{"compound": "ordered ZnSe₀.₂S₀.₈", "space_group": "I-4m2, tetragonal", "method": "an independent-particle absorption spectrum (r2SCAN, shifted to HSE06's gap)", "computed optical absorption edge minus bandgap [eV]": 0.05, "589 nm birefringence": 0.001, "589 nm refractive index": 2.42}